DFT-PBEsol predicts that CsAuO in Cmcm, #63 has an electron effective mass of 1.03 mₑ.

DFT-r2SCAN gives PtPdSe2S2 in P2_1, #4 (remark: doubtful: the gap is so narrow that the bands may be inverted) an electron effective mass of 0.52 mₑ.

PBE+U predicts that ilmenite-type MnNiO3 ((11-20) in-plane biaxial strain of -2.4%) has an electron effective mass of 2.70 mₑ.

DFT-PBE predicts that ordered Mg0.5Zn0.5Al2O4 in Cm, #8 ((001) in-plane biaxial strain of +0.75%) has an electron effective mass of 0.34 mₑ.

DFT-PBEsol predicts that La2Sc2N3F3 in Pm, #6 has an electron effective mass of 0.92 mₑ.

DFT-PBE predicts that a free-standing 2D crystal of ScSbSeSTe (-1% equibiaxial in-plane strain) has an electron effective mass of 0.36 mₑ.

DFT-PBE predicts that KLiTa2O6 in R3 has an electron effective mass of 0.97 mₑ.

GFN1-xTB (tight binding) predicts that SnGeSi4N8 in Pm has an electron effective mass of 1.48 mₑ.

rev-vdW-DF2 gives Ta2O5 in Pmmn, #59 an electron effective mass of 0.47 mₑ.

DFT-PBE gives AgCuBr2 in P3m1, #156 (+1.5% biaxial strain parallel to (0001), zero out-of-plane strain) an electron effective mass of 0.15 mₑ.

DFT-PBE gives MgAl2HfO6 in R32 an electron effective mass of 0.49 mₑ.

DFT-r2SCAN gives ordered Zn0.5Cd0.5In2Se4 in C2, #5 an electron effective mass of 0.15 mₑ.

DFT-PBE gives ordered Al0.75Ga0.25As in R3m, #160 an electron effective mass of 0.08 mₑ.

PBE+D3(BJ) predicts that Se in P3_121, #152 has an electron effective mass of 0.10 mₑ.

PBE+D3(BJ) predicts that ordered W0.5Mo0.5S2 in R3m, #160 ((0001) in-plane biaxial strain of +2.25%) has an electron effective mass of 0.61 mₑ.

DFT-PBE gives SnGeSb4S8 in P1 (remark: doubtful) an electron effective mass of 0.41 mₑ.

DFT-PBEsol gives rutile SnO2 in P42/mnm (+1.12% shear strain between [100] and [001]) an electron effective mass of 0.18 mₑ. Experiment gives unstrained SnO2 (P42/mnm) an electron mass of 0.3 m_e (density-of-states).

DFT (LDA) predicts that ordered Mg0.25Zn0.75O in Cc, #9 ((001) in-plane biaxial strain of -1%) has an electron effective mass of 0.22 mₑ.

DFT (LDA) predicts that MgZn2S3 in Cc (+1.8% shear strain between [001] and [010]) has an electron effective mass of 0.20 mₑ.

DFT-PBEsol gives ordered CuIn0.5Al0.5Se2 in I-4, #82 (+1.5% uniaxial strain parallel to [100]) (remark: doubtful: the gap is so narrow that the bands may be inverted) an electron effective mass of 0.04 mₑ.

DFT-PBE predicts that LaBiAl2O6 in P-3m1, #164 has an electron effective mass of 0.47 mₑ.

WC predicts that Tl2Cd2Cl3I3 in P-4m2 has an electron effective mass of 0.38 mₑ.

DFT-r2SCAN predicts that InGa5N6 in P3m1, #156 ((0001) in-plane biaxial strain of +3%) has an electron effective mass of 0.13 mₑ.

DFT-PBEsol predicts that MnZnTe2 in P-4m2 (+1.5% biaxial strain in the (001) plane) has an electron effective mass of 0.68 mₑ.